First-principles data

Within GGA-PBEsol, tetragonal In5N4Sb in I-4, No. 82 (remark: without LO-TO splitting) is found to have a highest zone-center phonon of 516 cm-1.